Simulation summary

r2SCAN+rVV10 gives antipolar orthorhombic (Pbca) Hf0.75Zr0.25O2 with Ba on 3.12% of the cation sites and compensating vacancies on 1.56% of the O sites (stress-free, one quasi-random Hf23Zr8BaO63 cell) a mean Bader charge of Ba of 1.53 e, a mean Bader charge of Hf of 2.73 e, a mean Bader charge of Zr of 2.68 e and a mean Bader charge of O of -1.36 e.